{"compound": "(010)-oriented TiNiAl6 surface", "space_group": "C2/m, monoclinic", "system": "9.8 Å thick", "method": "rVV10", "density of states within about 0.2 eV of the Fermi level [states/eV per atom]": 0.604}
{"compound": "SnGe11", "space_group": "R3, rhombohedral", "system": "Si_Sn center, 1/4 substitution", "method": "HSE", "density of states within about 0.4 eV of the Fermi level [states/eV per atom]": 0.015}
{"compound": "Ti5TaAl6", "space_group": "Cmmm, orthorhombic", "system": "neutral Al_Ti center (next to 8 Al, 1 Ta and 3 Ti), periodic cell with 36 atoms", "method": "GGA-PBEsol", "density of states within about 0.4 eV of the Fermi level [states/eV per atom]": 0.743}
{"compound": "NiCu5", "space_group": "P-3m1", "method": "MACE-MPA-0 (machine-learned potential)", "formation energy [eV per atom]": 0.00}
{"compound": "(11-20)-oriented Mo2AlC surface", "space_group": "R3m, rhombohedral", "system": "6.0 Å thick", "method": "HISS", "work function [eV]": 3.82}
{"compound": "CoS2O6F2", "space_group": "P-3, trigonal", "method": "rVV10", "formation energy [eV per atom]": -1.42}
{"compound": "L1₂-ordered Pt3Ag", "system": "Re_Ag center, 1/8 substitution", "method": "r²SCAN", "density of states within about 0.4 eV of the Fermi level [states/eV per atom]": 0.869}
{"compound": "SrRu2IrGa4", "space_group": "R-3m, rhombohedral", "system": "neutral Ru_Sr center, periodic cell with 32 atoms", "method": "LDA", "density of states within about 0.4 eV of the Fermi level [states/eV per atom]": 0.655}